r2SCAN+U shifted to the HSE06 gap gives orthorhombic Ni3(AsO4)2 an onset of direct absorption at 1 per μm of 5.00 eV, a calculated onset above band gap of 0.84 eV, an onset of direct absorption at 10 per μm of 5.34 eV, a direct absorption at 589 nm of 0.00 per μm and an efficiency of an ideal solar cell 0.5 μm thick by direct absorption of 0.0 %.